Relaxed structures from a DFT study of these cases:
- C on O's site with added H near the interface of amorphous Al2O3 on amorphous InGaZn4O7
- C on O's site near the interface of amorphous Al2O3 on amorphous InGaZn4O7

They can include metastable forms and reference structures, such as a clean host or a free molecule. Learned potentials proposed many of the starting structures, and made any amorphous part.

A periodic cell (Al52CGa11In11O154Zn44, charge +4), relaxed in r2SCAN:
273
Lattice="11 0 0 0 11 0 0 0 25.5228" pbc="T T T"
O 2.204 0.306 0.023
Al 3.642 1.338 0.009
Zn 3.624 4.359 0.047
Zn 0.569 1.324 0.121
O 5.614 3.966 0.145
Zn 2.426 6.826 0.143
Al 10.66 4.603 0.33
O 8.552 7.651 0.304
Zn 10.566 7.895 0.405
Zn 5.089 8.639 0.359
Ga 6.681 0.498 0.495
In 7.368 5.727 0.485
O 7.023 9.721 0.602
O 3.211 8.775 0.747
Zn 8.644 2.365 1.348
O 3.019 5.587 1.429
O 6.024 7.171 1.423
O 4.003 1.901 1.666
O 10.441 1.609 1.798
O 7.776 4.083 2.017
O 6.923 1.402 2.108
O 0.81 7.609 2.119
In 7.722 8.472 2.144
In 5.729 3.187 2.249
O 10.774 4.548 2.159
Zn 4.471 6.511 2.38
Zn 1.369 5.749 2.517
Zn 2.355 8.86 2.532
Zn 10.701 10.921 2.682
Ga 3.088 0.952 2.97
O 9.543 9.412 2.966
O 1.69 10.687 2.955
Zn 0.357 2.78 3.135
O 4.887 4.84 3.311
O 8.463 6.86 3.331
In 9.001 4.769 3.591
Zn 10.549 7.782 3.561
O 3.802 7.924 3.575
O 6.993 9.628 3.731
Zn 6.364 0.606 3.807
O 2.178 2.405 3.783
O 4.424 10.972 3.776
O 5.466 2.442 4.424
O 2.005 5.47 4.414
Zn 5.21 9.025 4.406
In 3.456 3.825 4.612
Ga 8.724 10.098 4.623
O 10.243 3.37 4.716
O 10.35 0.204 4.76
Zn 5.742 5.707 4.826
O 1.037 8.489 4.828
Zn 1.189 10.464 4.943
Zn 2.676 7.305 5.044
O 7.563 4.896 5.19
O 10.092 6.359 5.158
Ga 8.123 7.083 5.2
O 7.735 0.51 5.416
O 6.302 7.4 5.465
Zn 4.384 0.655 5.63
In 0.449 4.85 5.721
Zn 9.483 1.626 5.887
O 8.95 8.673 5.868
O 2.516 0.253 6.133
O 4.701 4.575 6.106
In 6.507 3.229 6.164
O 5.037 9.815 6.212
In 10.889 8.073 6.517
O 1.815 3.572 6.659
O 3.368 7.692 6.803
Zn 6.659 10.787 6.894
Zn 1.559 1.634 6.958
O 5.487 1.512 7.11
O 8.303 2.572 7.249
C 8.395 6.006 7.166
Zn 5.457 8.129 7.196
Zn 3.018 9.633 7.286
O 0.625 6.251 7.44
O 10.769 1.327 7.534
O 1.01 9.253 7.745
Zn 4.625 5.124 7.928
O 8.867 5.271 7.899
Zn 2.356 6.955 8.233
O 6.269 4.129 8.393
O 6.652 9.571 8.407
Zn 9.855 2.67 8.545
Ga 1.939 3.835 8.502
Zn 4.23 1.261 8.568
O 5.441 6.786 8.628
Zn 0.161 10.723 8.607
Zn 6.967 2.358 8.748
O 2.533 2.141 8.902
O 3.83 10.382 8.938
O 3.03 5.149 9.11
Zn 10.732 5.832 9.101
O 0.231 3.961 9.322
O 9.528 10.26 9.649
Zn 6.675 5.519 9.661
In 8.047 8.801 9.678
O 5.74 1.421 9.964
O 2.628 7.687 9.998
O 8.613 2.249 10.09
Zn 5.59 10.346 10.07
Zn 4.687 7.438 10.224
O 1.125 0.037 10.3
O 7.795 6.907 10.322
O 10.631 7.121 10.407
In 2.796 9.75 10.705
Ga 8.63 0.501 10.779
In 2.131 1.753 11
Ga 1.27 7.301 11.203
O 7.305 10.271 11.178
O 6.584 4.001 11.299
Zn 3.466 5.086 11.27
O 4.747 8.998 11.304
Ga 5.374 2.487 11.41
Zn 10.777 10.034 11.449
O 3.699 3.207 11.468
Ga 8.347 3.524 11.454
Zn 0.395 4.401 11.46
O 9.539 4.869 11.679
O 3.518 0.415 11.803
O 4.951 6.205 11.832
Zn 9.081 6.923 11.79
O 1.729 5.717 12.063
O 1.248 8.903 12.06
O 9.741 0.492 12.204
O 0.698 2.675 12.168
O 9.427 8.715 12.553
Zn 6.4 5.408 12.84
O 8.393 2.556 13.011
Zn 4.781 7.909 12.987
Zn 7.788 9.657 13.04
O 5.653 1.623 13.1
Ga 10.2 1.996 13.232
Al 4.138 0.523 13.426
O 8.04 6.261 13.557
Zn 10.999 8.608 13.704
Zn 9.662 5.285 13.834
O 3.021 7.513 13.825
Zn 4.314 3.271 14.142
Al 2.009 6.055 14.056
O 0.188 6.668 14.131
O 6.415 8.366 14.052
Ga 7.022 2.386 14.233
Zn 1.621 2.639 14.199
O 2.716 4.4 14.211
O 3.246 1.647 14.332
O 6.174 4.099 14.311
O 4.251 9.955 14.307
O 0.28 1.189 14.399
O 10.464 3.681 14.366
O 7.21 10.716 14.569
O 1.248 9.592 14.836
Al 2.872 8.885 14.933
Al 7.605 7.338 14.967
Al 5.813 9.789 15.256
Al 0.377 10.961 15.579
O 7.791 1.894 15.812
O 9.146 7.792 15.774
O 1.733 5.988 15.912
O 9.701 10.396 15.922
Al 8.128 0.182 16.002
O 4.302 5.697 15.976
Al 0.104 6.746 16.001
Al 10.742 3.754 16.108
Al 2.912 4.462 16.147
Al 5.876 4.799 16.082
O 1.476 3.235 16.238
O 4.628 3.252 16.166
O 6.781 6.4 16.165
O 5.347 0.155 16.541
O 10.071 5.396 16.509
O 3.203 8.383 16.574
O 6.496 8.923 16.658
O 7.383 4.168 16.98
Al 9.736 8.958 16.979
O 0.876 0.522 17.08
Al 4.845 1.781 17.125
O 0.34 8.191 17.057
O 9.834 2.862 17.25
Al 3.551 6.501 17.424
Al 1.609 1.979 17.537
Al 7.945 2.537 17.572
Al 8.578 5.33 17.551
O 7.749 0.043 17.742
Al 6.447 7.461 17.77
Al 1.932 8.645 17.827
O 3.282 1.523 17.922
O 3.04 4.745 17.906
Al 6.105 10.257 17.982
O 6.165 2.337 18.223
O 5.072 6.508 18.399
O 7.819 6.606 18.515
O 2.444 7.195 18.621
O 9.472 9.434 18.664
O 2.232 10.034 18.829
O 1.092 2.938 18.916
O 5.94 8.804 19.021
O 8.782 1.914 19.131
Al 10.206 3.063 19.123
O 9.195 4.577 19.097
O 5.099 0.131 19.318
Al 8.953 0.149 19.264
Al 3.336 0.343 19.25
Al 2.503 4.184 19.464
Al 5.739 3.105 19.737
O 3.929 3.11 20.08
O 6.471 4.698 20.059
O 1.137 5.283 20.064
Al 8.194 5.625 20.145
Al 5.204 5.935 20.072
O 0.726 8.405 20.13
Al 9.999 8.515 20.067
O 10.682 0.242 20.264
Al 2.014 6.956 20.321
Al 1.196 10.135 20.413
O 9.311 7.013 20.46
Al 5.018 8.663 20.54
O 3.577 5.59 20.623
O 7.756 10.787 20.566
O 2.452 0.43 20.792
Al 6.11 0.348 20.864
O 10.543 3.015 20.962
O 3.29 8.355 20.957
O 5.878 2.065 21.157
O 5.853 7.186 21.164
Al 0.586 4.349 21.423
Al 10.754 1.409 21.683
O 9.531 9.181 21.668
O 5.296 9.982 21.656
Al 4.205 2.621 21.828
O 8.401 5.532 22.012
O 2.2 3.754 22.064
O 1.821 6.632 22.128
Al 9.027 7.285 22.191
Al 8.395 10.457 22.246
O 0.964 10.056 22.363
O 9.249 1.089 22.538
Al 3.29 5.353 22.49
Al 2.355 0.311 22.586
Al 2.949 8.097 22.719
O 3.954 1.15 22.8
O 4.691 4.076 22.778
O 6.839 0.314 23
O 1.067 1.605 22.981
O 10.817 4.796 22.978
Al 5.954 7.254 23.037
O 7.644 7.905 23.042
O 4.191 6.865 23.148
Al 8.985 4.55 23.306
O 10.415 7.485 23.306
O 7.567 3.363 23.357
Al 10.614 9.309 23.372
Al 5.079 10.564 23.383
Al 7.907 1.647 23.529
O 3.267 9.846 23.498
Al 0.797 6.358 23.635
Al 1.652 3.278 23.786
Al 6.042 4.188 23.892
O 8.957 9.914 23.933
O 2.319 5.122 24.107
O 6.481 5.864 24.094
O 5.777 8.868 24.103
O 1.902 7.886 24.191
Al 7.717 8.839 24.591
O 3.041 2.745 24.762
Al 2.123 9.56 25.008
O 5.077 0.401 25.096
O 0.418 3.186 25.14
O 9.053 4.736 25.099
O 0.296 9.56 25.102
O 8.033 1.488 25.262
O 0.375 6.143 25.433

A periodic cell (Al52CGa11In11O154Zn44, charge +4), relaxed in r2SCAN:
273
Lattice="11 0 0 0 11 0 0 0 25.5228" pbc="T T T"
Al 3.638 1.32 0.028
O 2.204 0.286 0.07
Zn 0.567 1.308 0.116
O 5.595 3.931 0.147
Zn 3.614 4.327 0.06
Zn 2.494 6.799 0.069
Al 10.655 4.599 0.295
O 8.565 7.634 0.353
Zn 10.594 7.897 0.375
Zn 5.134 8.664 0.408
Ga 6.68 0.476 0.518
In 7.358 5.701 0.459
O 3.248 8.762 0.726
O 7.015 9.69 0.65
Zn 8.646 2.347 1.347
O 3.011 5.595 1.411
O 6.085 7.132 1.513
O 3.995 1.89 1.681
O 10.451 1.642 1.812
O 7.742 4.074 1.978
O 6.925 1.398 2.128
O 10.759 4.566 2.116
O 0.834 7.654 2.082
In 7.772 8.427 2.196
In 5.694 3.164 2.27
Zn 4.454 6.496 2.38
Zn 1.341 5.785 2.471
Zn 2.391 8.875 2.496
Zn 10.729 0 2.758
O 9.521 9.509 2.936
Ga 3.095 0.933 2.997
O 1.7 10.661 3.02
Zn 0.393 2.857 3.099
O 4.798 4.794 3.307
In 8.954 4.713 3.543
Zn 10.581 7.946 3.497
O 8.849 6.865 3.591
O 3.778 7.91 3.573
O 4.468 10.946 3.731
Zn 6.41 0.556 3.812
O 2.174 2.406 3.768
O 7.021 9.564 3.769
O 1.924 5.489 4.4
Zn 5.174 9.048 4.415
O 5.436 2.404 4.489
O 10.295 3.496 4.676
In 3.408 3.811 4.666
Ga 8.744 10.049 4.665
O 10.372 0.176 4.826
Zn 5.617 5.745 4.8
O 0.937 8.41 4.86
O 7.434 4.936 5.01
Zn 2.64 7.303 5.048
Zn 1.215 10.436 5.027
O 7.76 0.471 5.436
Ga 8.011 7.002 5.351
O 6.216 7.432 5.42
Zn 4.468 0.766 5.592
In 0.5 4.838 5.804
O 9.043 8.575 5.846
Zn 9.48 1.565 5.963
O 2.598 0.344 6.067
O 4.665 4.605 6.121
In 6.534 3.32 6.167
O 9.605 5.91 6.173
O 5.055 9.899 6.205
O 1.889 3.572 6.676
In 10.953 8.178 6.678
O 3.374 7.798 6.751
Zn 6.661 10.83 6.941
Zn 1.6 1.623 6.992
O 5.561 1.576 7.173
O 8.348 2.659 7.203
Zn 5.435 8.186 7.194
Zn 3.098 9.727 7.268
C 9.136 5.934 7.405
O 0.844 6.351 7.361
O 8.015 6.501 7.472
O 10.79 1.438 7.55
O 1.06 9.555 7.618
Zn 4.649 5.065 7.984
Zn 2.549 6.911 8.223
O 6.364 4.177 8.321
O 6.665 9.57 8.403
Zn 9.845 2.8 8.532
Ga 1.96 3.835 8.539
Zn 4.256 1.286 8.599
O 5.348 6.823 8.586
Zn 0.174 10.87 8.668
Zn 6.967 2.388 8.752
O 2.534 2.13 8.921
Zn 10.479 5.811 8.87
O 3.858 10.408 8.955
O 3.082 5.113 9.151
Zn 6.954 5.766 9.185
O 0.252 4.024 9.302
O 9.539 10.307 9.622
In 8.081 8.838 9.681
O 5.753 1.429 9.982
O 2.661 7.691 9.968
O 8.612 2.278 10.063
Zn 5.602 10.346 10.094
O 1.151 0.036 10.339
O 10.629 7.033 10.291
Zn 4.781 7.371 10.296
O 7.681 6.999 10.406
In 2.825 9.721 10.715
Ga 8.639 0.538 10.774
In 2.142 1.745 11.048
Ga 1.252 7.261 11.089
O 7.325 10.299 11.176
Zn 3.463 5.062 11.341
O 4.775 8.984 11.313
Ga 5.379 2.468 11.448
Ga 8.303 3.54 11.444
O 6.543 3.952 11.352
Zn 0.367 4.429 11.373
O 3.695 3.181 11.505
Zn 10.786 10.039 11.457
O 9.509 4.874 11.667
Zn 9.099 6.908 11.744
O 3.526 0.388 11.826
O 4.899 6.208 11.916
O 1.705 5.722 12.045
O 1.229 8.845 11.998
O 0.683 2.715 12.145
O 9.762 0.506 12.184
O 9.432 8.704 12.51
Zn 6.411 5.399 12.793
O 8.396 2.55 12.998
Zn 4.765 7.905 13.02
Zn 7.788 9.636 13.03
O 5.65 1.599 13.138
Ga 10.205 2.018 13.213
Al 4.134 0.519 13.452
O 8.035 6.256 13.551
Zn 0.024 8.582 13.656
Zn 9.654 5.277 13.803
O 2.996 7.52 13.834
Al 1.985 6.061 14.033
Zn 4.312 3.273 14.139
O 0.168 6.662 14.126
O 6.414 8.358 14.062
Ga 7.028 2.402 14.229
Zn 1.612 2.662 14.189
O 2.715 4.412 14.201
O 3.229 1.653 14.332
O 6.174 4.104 14.315
O 4.246 9.948 14.324
O 0.283 1.196 14.376
O 10.458 3.685 14.367
O 7.223 10.689 14.572
O 1.238 9.591 14.81
Al 2.86 8.885 14.941
Al 7.605 7.32 14.96
Al 5.817 9.778 15.253
Al 0.375 10.964 15.553
O 7.785 1.89 15.811
O 9.135 7.796 15.778
O 1.717 5.988 15.901
O 9.705 10.405 15.926
Al 8.129 0.182 15.996
O 4.304 5.708 15.981
Al 0.087 6.747 15.991
Al 10.734 3.763 16.106
Al 2.902 4.479 16.135
Al 5.872 4.797 16.074
O 1.47 3.245 16.233
O 4.619 3.258 16.166
O 6.797 6.391 16.181
O 5.346 0.158 16.535
O 10.059 5.4 16.517
O 3.192 8.384 16.582
O 6.459 8.913 16.67
O 7.371 4.16 16.987
Al 9.734 8.963 16.974
O 0.891 0.518 17.054
Al 4.84 1.782 17.113
O 0.333 8.19 17.051
O 9.833 2.858 17.246
Al 3.548 6.508 17.426
Al 1.606 1.98 17.517
Al 8.559 5.335 17.544
Al 7.939 2.533 17.566
O 7.743 0.028 17.738
Al 6.443 7.458 17.778
Al 1.918 8.64 17.825
O 3.278 1.525 17.917
O 3.032 4.751 17.9
Al 6.094 10.248 17.974
O 6.158 2.325 18.223
O 5.061 6.52 18.414
O 7.808 6.6 18.532
O 2.433 7.193 18.623
O 9.467 9.425 18.666
O 2.212 10.03 18.828
O 1.086 2.929 18.909
O 5.958 8.806 19.041
O 8.778 1.904 19.124
Al 10.198 3.057 19.112
O 9.186 4.569 19.093
Al 3.32 0.338 19.237
O 5.08 0.114 19.314
Al 8.94 0.14 19.258
Al 2.49 4.173 19.446
Al 5.728 3.101 19.73
O 3.918 3.109 20.076
O 6.46 4.692 20.062
O 1.135 5.272 20.064
Al 8.187 5.616 20.141
Al 5.199 5.933 20.08
O 0.716 8.395 20.138
Al 9.988 8.506 20.07
O 10.672 0.231 20.269
Al 2.008 6.948 20.319
Al 1.187 10.128 20.408
O 9.31 7.001 20.472
Al 5.019 8.659 20.544
O 3.573 5.591 20.632
O 7.748 10.791 20.572
Al 6.094 0.339 20.844
O 2.447 0.427 20.787
O 10.536 3.004 20.96
O 3.288 8.354 20.957
O 5.864 2.054 21.15
O 5.848 7.181 21.182
Al 0.581 4.336 21.417
Al 10.746 1.398 21.681
O 9.51 9.173 21.675
O 5.3 9.977 21.666
Al 4.194 2.61 21.818
O 8.38 5.518 22.01
O 2.189 3.741 22.067
O 1.814 6.627 22.128
Al 9.016 7.271 22.199
Al 8.381 10.457 22.251
O 0.964 10.041 22.354
Al 3.284 5.346 22.487
Al 2.355 0.299 22.575
O 9.248 1.081 22.552
Al 2.938 8.098 22.711
O 3.95 1.144 22.803
O 4.677 4.062 22.776
O 6.835 0.305 23.021
O 1.064 1.586 22.981
O 10.807 4.795 22.967
Al 5.942 7.247 23.052
O 7.646 7.86 23.088
O 4.176 6.866 23.161
Al 8.977 4.529 23.287
O 10.407 7.483 23.31
O 7.555 3.346 23.366
Al 10.607 9.308 23.362
Al 5.081 10.563 23.389
Al 7.903 1.633 23.545
O 3.265 9.847 23.501
Al 0.785 6.353 23.625
Al 1.651 3.255 23.78
Al 6.022 4.161 23.893
O 8.945 9.9 23.942
O 2.321 5.11 24.107
O 6.438 5.843 24.106
O 5.783 8.86 24.125
O 1.892 7.89 24.184
Al 7.716 8.825 24.614
O 3.023 2.719 24.775
Al 2.129 9.555 25.006
O 5.077 0.386 25.114
O 0.401 3.169 25.12
O 9.046 4.732 25.076
O 0.298 9.573 25.084
O 8.03 1.462 25.277
O 0.379 6.138 25.42

A periodic cell (Al52CGa11In11O154Zn44, charge +4), relaxed in r2SCAN:
273
Lattice="11 0 0 0 11 0 0 0 25.5228" pbc="T T T"
O 2.22 0.295 0.045
Al 3.654 1.329 0.021
Zn 0.582 1.322 0.05
O 5.607 3.941 0.124
Zn 3.623 4.346 0.061
Zn 2.496 6.811 0.088
Al 10.665 4.612 0.32
O 8.575 7.646 0.324
Zn 10.607 7.898 0.37
Zn 5.136 8.635 0.424
Ga 6.675 0.489 0.543
In 7.384 5.708 0.453
O 3.248 8.76 0.719
O 7.017 9.703 0.693
Zn 8.677 2.381 1.338
O 3.029 5.599 1.423
O 6.087 7.13 1.505
O 10.477 1.647 1.748
O 4.054 1.878 1.673
O 7.797 4.107 1.95
O 10.771 4.57 2.147
O 0.819 7.644 2.092
O 6.939 1.411 2.16
In 5.747 3.206 2.21
In 7.808 8.414 2.172
Zn 4.491 6.458 2.427
Zn 1.362 5.777 2.496
Zn 2.397 8.849 2.489
Zn 10.816 10.997 2.647
O 9.543 9.578 2.902
Ga 3.178 0.912 2.996
O 1.757 10.653 2.991
Zn 0.424 2.812 3.075
O 4.85 4.749 3.31
Zn 10.557 7.954 3.493
In 8.982 4.735 3.615
O 8.784 6.914 3.555
O 3.745 7.871 3.562
O 4.549 10.819 3.642
O 2.205 2.364 3.749
Zn 6.342 0.654 3.844
O 7.185 9.17 4.022
O 1.954 5.446 4.413
Zn 5.138 8.982 4.419
O 5.2 2.276 4.565
Ga 8.855 10.214 4.616
O 10.345 3.369 4.671
In 3.461 3.757 4.663
O 10.433 0.3 4.753
O 0.931 8.424 4.845
O 7.371 4.415 4.855
Zn 5.809 5.56 4.858
Zn 2.635 7.265 5.05
Zn 1.22 10.446 4.967
Ga 7.844 7.585 5.181
O 7.697 0.527 5.296
O 6.04 7.321 5.471
Zn 4.45 0.674 5.612
In 0.56 4.733 5.81
O 9.704 5.722 5.771
Zn 9.602 1.745 5.869
O 9.12 8.835 5.912
O 2.603 0.276 6.056
In 6.507 3.116 6.197
O 4.698 4.52 6.152
O 5.087 9.857 6.198
C 8.746 6.215 6.454
O 1.964 3.535 6.704
In 10.982 8.219 6.682
O 3.316 7.779 6.771
Zn 6.727 10.768 6.906
Zn 1.668 1.592 6.992
O 5.607 1.46 7.237
O 8.37 2.523 7.236
Zn 5.363 8.161 7.218
O 0.754 6.346 7.34
Zn 3.053 9.694 7.309
O 10.86 1.462 7.533
O 8.781 6.096 7.74
O 1.063 9.572 7.665
Zn 4.686 5.017 7.998
Zn 2.54 6.878 8.248
O 6.419 4.128 8.299
O 6.763 9.518 8.385
Zn 9.845 2.755 8.532
Zn 4.27 1.247 8.641
Ga 1.963 3.801 8.565
O 5.422 6.771 8.556
Zn 0.209 10.918 8.69
Zn 6.994 2.343 8.791
Zn 10.53 5.882 8.829
Zn 7.125 5.771 8.936
O 2.553 2.108 8.958
O 3.897 10.36 8.954
O 3.087 5.099 9.142
O 0.215 4.066 9.246
In 8.218 8.838 9.679
O 9.582 10.373 9.652
O 2.468 7.695 9.939
O 5.76 1.412 10.017
O 8.632 2.28 10.101
Zn 5.639 10.296 10.066
O 10.427 7.16 10.219
O 1.198 0.023 10.361
O 7.521 7.032 10.368
Zn 5.326 7.301 10.384
In 2.853 9.633 10.701
Ga 8.626 0.543 10.807
In 2.178 1.716 11.098
Ga 1.081 7.296 11.054
O 7.336 10.27 11.157
Zn 3.417 5.13 11.273
O 4.809 8.907 11.276
O 6.527 3.941 11.376
Zn 0.335 4.402 11.354
Ga 5.359 2.475 11.457
O 3.681 3.215 11.517
Ga 8.287 3.553 11.454
Zn 10.82 10.105 11.491
O 9.483 4.906 11.64
O 3.565 0.326 11.807
Zn 8.953 6.902 11.755
O 1.618 5.748 11.993
O 4.891 6.18 11.951
O 1.172 8.84 12.027
O 0.642 2.687 12.108
O 9.714 0.482 12.248
O 9.37 8.678 12.515
Zn 6.372 5.351 12.838
O 8.391 2.577 13.018
Zn 4.722 7.888 13.022
Zn 7.758 9.641 13.034
O 5.644 1.59 13.143
Ga 10.188 2.019 13.225
Al 4.134 0.505 13.441
O 8.004 6.238 13.558
Zn 10.962 8.585 13.661
Zn 9.647 5.286 13.796
O 2.962 7.521 13.832
Al 1.943 6.069 14.017
Zn 4.283 3.28 14.124
O 0.137 6.666 14.131
O 6.382 8.351 14.067
Ga 7.013 2.385 14.234
Zn 1.584 2.682 14.191
O 2.684 4.426 14.183
O 3.196 1.661 14.258
O 6.154 4.081 14.342
O 4.22 9.945 14.332
O 0.272 1.207 14.387
O 10.467 3.699 14.361
O 7.194 10.689 14.577
O 1.202 9.587 14.814
Al 2.826 8.885 14.939
Al 7.583 7.321 14.962
Al 5.791 9.769 15.259
Al 0.355 10.967 15.557
O 7.776 1.885 15.816
O 9.116 7.8 15.778
O 1.695 5.989 15.894
O 9.686 10.406 15.931
Al 8.106 0.174 16.002
O 4.29 5.709 15.976
Al 0.069 6.75 15.995
Al 10.725 3.77 16.107
Al 2.883 4.488 16.128
Al 5.855 4.793 16.085
O 1.46 3.246 16.234
O 4.582 3.25 16.161
O 6.783 6.388 16.185
O 5.328 0.157 16.543
O 10.041 5.402 16.517
O 3.172 8.386 16.579
O 6.452 8.915 16.673
O 7.357 4.158 16.996
Al 9.719 8.964 16.979
O 0.88 0.518 17.057
Al 4.825 1.784 17.119
O 0.316 8.189 17.061
O 9.823 2.863 17.246
Al 3.54 6.513 17.425
Al 1.596 1.98 17.52
Al 8.547 5.333 17.549
Al 7.931 2.531 17.568
O 7.729 0.031 17.747
Al 6.437 7.459 17.779
Al 1.904 8.645 17.831
O 3.266 1.525 17.925
O 3.019 4.76 17.894
Al 6.083 10.251 17.981
O 6.145 2.327 18.224
O 5.056 6.517 18.41
O 7.803 6.603 18.533
O 2.43 7.2 18.625
O 9.462 9.434 18.672
O 2.206 10.036 18.835
O 1.079 2.935 18.908
O 5.95 8.805 19.041
O 8.772 1.909 19.126
Al 10.192 3.062 19.115
O 9.184 4.576 19.098
Al 3.316 0.341 19.246
O 5.075 0.114 19.327
Al 8.934 0.145 19.263
Al 2.488 4.178 19.439
Al 5.725 3.106 19.734
O 3.914 3.119 20.072
O 6.461 4.696 20.064
O 1.141 5.275 20.067
Al 8.188 5.625 20.146
Al 5.202 5.939 20.078
O 0.716 8.402 20.145
Al 9.989 8.518 20.075
O 10.671 0.237 20.276
Al 2.013 6.954 20.322
Al 1.186 10.135 20.417
O 9.303 7.016 20.472
Al 5.02 8.665 20.549
O 3.576 5.602 20.632
O 7.747 10.796 20.579
O 2.444 0.437 20.796
Al 6.094 0.346 20.858
O 10.539 3.007 20.965
O 3.29 8.364 20.957
O 5.855 2.061 21.153
O 5.853 7.186 21.18
Al 0.593 4.333 21.417
Al 10.748 1.403 21.691
O 9.52 9.185 21.684
O 5.307 9.976 21.677
Al 4.181 2.624 21.82
O 8.391 5.526 22.014
O 2.206 3.738 22.068
O 1.823 6.634 22.129
Al 9.022 7.279 22.202
Al 8.384 10.463 22.258
O 0.967 10.053 22.364
Al 3.297 5.36 22.486
Al 2.359 0.308 22.586
O 9.251 1.087 22.564
Al 2.945 8.105 22.713
O 3.95 1.156 22.811
O 4.687 4.076 22.769
O 6.838 0.314 23.02
O 1.063 1.595 23.001
O 10.826 4.803 22.961
Al 5.952 7.258 23.05
O 7.648 7.888 23.074
O 4.188 6.881 23.161
Al 9 4.533 23.284
O 10.412 7.489 23.315
O 7.572 3.354 23.363
Al 10.609 9.316 23.369
Al 5.089 10.566 23.399
O 3.275 9.848 23.499
Al 7.904 1.639 23.556
Al 0.796 6.36 23.627
Al 1.664 3.282 23.788
Al 6.039 4.177 23.877
O 8.948 9.914 23.953
O 2.335 5.121 24.103
O 6.457 5.857 24.1
O 5.8 8.869 24.148
O 1.897 7.893 24.185
Al 7.715 8.838 24.614
O 3.033 2.735 24.785
Al 2.139 9.559 25.003
O 5.092 0.393 25.112
O 0.417 3.199 25.12
O 9.071 4.746 25.066
O 0.307 9.581 25.09
O 8.013 1.479 25.292
O 0.395 6.143 25.425
